{"compound": "lanthanum ruthenium phosphide (La2RuP)", "space_group": "#38", "method": "PET-OMAD-S (machine-learned potential)", "remark": "doubtful: it relaxed to a cell whose proportions differ from the given one's by over 8%", "average volume per atom [Å³ per atom]": 24}
{"compound": "As2 Si2 Ta1 V1", "space_group": "#99", "method": "r2SCAN+SOC", "average volume per atom [Å³ per atom]": 15}
{"compound": "As1 B2 P1", "space_group": "#115", "system": "3/3 SL", "method": "CHGNet 0.3.0 (machine-learned potential)", "average volume per atom [Å³ per atom]": 13}
{"compound": "ordered Hg0.25Zn0.75S0.25Te0.75", "space_group": "#156", "system": "biaxial ε∥ = +1.6%, (10-10) plane", "method": "GAM", "average volume per atom [Å³ per atom]": 31}